Simulation summary

1. α-cristobalite SiO2(101) with 4.9 single silanols per nm², C atom (bonded to 3 H and C; one of 4 alike) of intact adsorbed Zr(OEt)4, coverage 0.61 per nm²: PBEsol ΔSCF on r2SCAN+rVV10 geometries (remark: not checked against measurements) core-level C 1s binding-energy shift (relative to C bonded to 3 H and C in gaseous Zr(OEt)4) -0.17 eV